amorphous HfO2 with 6.7×10¹⁴ OH/cm², reaction O-H* + HfCp2Me2 → O-Hf(C5H5)Me2* + CpH (HfCp2Me2 = bis(cyclopentadienyl)dimethylhafnium) at a full inhibitor layer of aniline (bound by aniline + OH* → C6H6N* + H2O; 4.2 per nm²), less one molecule per cell,, 1.19 nm² of surface per supercell
functional: ωB97M-V//r²SCAN+rVV10
remark: not checked against measurements; a surface atom is drawn up, over an unknown barrier; an unconfirmed saddle; one patch of a glass that a learned potential made
apparent activation energy relative to the separated reactants: 2.01 eV
energy barrier with respect to the adsorbed state: 2.93 eV
change in transition-state energy due to the inhibitor (inhibited − uninhibited, most favorable site on each): 1.96 eV

gas-phase reaction W(OiPr)5 → WH(OiPr)4 + Me2CO
functional: PBE0-D3(BJ)
remark: not checked against measurements; the saddle lies below the separated products
ΔH‡_298K for a single step: 163.4 kJ/mol
entropy change from reactants to transition state at 298 K and 1 bar, one step: -10 J/(mol K)

CF3COOH adsorbate on dimerized Si0.5Ge0.5(100), 2×1 reconstruction, every dimer atom carrying exactly one H, adsorbed without dissociation, 0.82/nm²
functional: r²SCAN+rVV10
remark: one random arrangement of the alloy; at best metastable, as a reacted form is lower in r2SCAN+rVV10
minimum non-bonding H···H separation, adsorbate to surface: 1.69 Å
maximum change in C–O bond length upon adsorption: -0.012 Å
maximum change in O–H bond length upon adsorption: 0.011 Å
maximum change in C–F bond length upon adsorption: -0.008 Å

adsorbed CH3NH2 on Co(0001)
functional: detailed balance with unit sticking on r²SCAN+rVV10//rev-vdW-DF2
remark: the same calculation in rev-vdW-DF2 missed its lab check on binding energies
log10 k_des (s⁻¹) at 200 °C: 5.0
log10 k_des (s⁻¹) at 300 °C: 7.0
log10 k_des (s⁻¹) at 400 °C: 8.3

orthorhombic Pd3B (Pnma), structure optimized with r2SCAN, axes chosen so that b > a > c
functional: DFT (PBEsol)
mean Fermi velocity vF: 5.10 ×10⁵ m/s

HfO2/SiO2 bilayer on (001) silicon, Si atom (bonded to 2 O at 1.63 to 1.64 Å and 2 Si at 2.32 to 2.37 Å; 4.1 Å from the defect's centre; 0.6 Å into the Si from the Si/SiO2 interface at the channel's upper face) at interstitial H (charge -1; 2.2 Å into the amorphous SiO2 from the Si/SiO2 interface at the channel's upper face) in a stack
functional: r²SCAN ΔSCF on HSE06 geometries
remark: atoms' shifts narrowly missed their lab check; one small model of the interface; includes a wider rearrangement of the stack; the frozen core made Si's shifts 12% too large in test molecules
ΔBE(Si 2p) vs. the interior mean of defect-free Si: 1.72 eV

gas-phase reaction ZrCpCl3 → ZrCpCl2 + Cl
functional: a collision-limit estimate on CCSD(T)//PBE0-D3(BJ) with Lindemann falloff
remark: not checked against measurements
upper bound on the rate constant as log10(k/s⁻¹), 300 °C, 100 Pa N2: -24.8

parallel bilayer of MoSi2N4 midway between AbBcBbA BcCaCcB and AbBcBbA CaAbAaC stacking, bottom-up stacking notation, uppercase anions, clamped-ion calculation in an external out-of-plane field D/ε0 (up is positive)
functional: r²SCAN+rVV10
remark: not checked against measurements
energy relative to AbBcBbA BcCaCcB stacking at 2 V/nm: 13.53 meV per unit cell

wurtzite gallium nitride (P6_3mc), silver hopping between interstitial positions, path: the lowest for long-range travel within one plane, charge +1
functional: HSE06 hybrid DFT
remark: not checked against measurements
Em: 0.32 eV

Al2O3 film on the Al0.25Ga0.75N(0001) substrate, O atom (bonded to 3 Al at 1.86 to 1.91 Å; 2.4 Å from the defect's centre; 1.3 Å into the amorphous Al2O3 from the interface at the N face (000-1) of Al0.25Ga0.75N) at an O vacancy (charge +2; 3.2 Å into the amorphous Al2O3 from the interface at the N face (000-1) of Al0.25Ga0.75N) in a stack
functional: PBEsol ΔSCF on HSE06 geometries
remark: atoms' shifts narrowly missed their lab check; one small model of the interface; the glass has partly ordered; includes a wider rearrangement of the stack; atoms move off their sites
O 1s CLS, screening part (ref. mean line inside defect-free a-Al2O3): -0.32 eV

amorphous In-Ga-Zn-O (In:Ga:Zn = 4:2:3), O atom (bonded to 2 In, 1 Ga and 1 Zn; 2.72 Å from the defect) at an O vacancy holding one H (charge +1; as H on metal; the missing O was bonded to 3 In and 1 Zn; nearest metals In at 2.1 Å, In at 2.3 Å, Zn at 2.3 Å, In at 2.4 Å and Zn at 3.2 Å)
functional: LAK on r²SCAN geometries
remark: such values missed their lab check; a learned potential made the glass
¹⁷O quadrupole coupling C_Q (eQV_zz/h): 2.10 MHz

clean RuAl(110) slab, surface Ru atom (bonded to 6 Al and 4 Ru, and to O of the adsorbate; 0.1 Å above the adsorbate-free surface's top heavy atom; one of 4 alike) beside intact adsorbed RuO4, 1.00 nm⁻² coverage
functional: r²SCAN on r²SCAN+rVV10 geometries
remark: partly dissociated, with a bond stretched by over 18%; at best metastable, as a reacted form is lower
ground-state QTAIM charge of Ru: -1.40 e
Bader charge on Ru in the core-hole state, including the charge of the hole: -1.29 e

AlClI adsorbed on the Al/Ir-terminated IrAl(110) surface
functional: RPBE//rev-vdW-DF2
remark: the same calculation in rev-vdW-DF2 missed its lab check; some starts fell apart, so it may be short-lived
E_form using solid Al and HCl, HI and H2 gases as references: -3.47 eV

gas-phase dissociative electron attachment e⁻ + Ti(NHMe)(OMe)3 → Ti(OMe)3⁻ + NHMe
functional: ωB97M-V//ωB97X-D3(BJ)
remark: not checked against measurements
reaction threshold energy from thermochemistry at 0 K: 2.97 eV

amorphous Si3N4 with 4.3 NH2 and 4.3 NH per nm², reaction N-H* + SiHCl3 → N-SiHCl2* + HCl, 1.16 nm² cell, gas at 10 Pa
functional: transition-state theory on HSE06-D3(BJ)//r²SCAN+rVV10
remark: r2SCAN+rVV10 missed its lab check on sticking probabilities; includes a surface proton's move; its edge-sharing tetrahedra may be unusually reactive; one patch of a glass that a learned potential made; the adsorbed by-product has given its proton to another atom; the slab has a lower form
log10 of the site-normalised net rate (s⁻¹) at 150 °C, parallel reactions not considered: 4.3
log10 of the site-normalised net rate (s⁻¹) at 250 °C, parallel reactions not considered: 4.0
log10 of the site-normalised net rate (s⁻¹) at 350 °C, parallel reactions not considered: 3.4
log10 of the site-normalised net rate (s⁻¹) at 450 °C, parallel reactions not considered: 2.9

gas-phase ion-pair formation e⁻ + (CH2SiH2)2 → C2H7Si2⁺ (SMILES [CH]1[SiH2]C[SiH2]1) (rearranged) + H⁻ + e⁻, parent molecule: 1,3-disilacyclobutane
functional: PBE0-D3(BJ)//ωB97X-D3(BJ)
remark: not checked against measurements
reaction threshold energy from thermochemistry at 0 K: 10.00 eV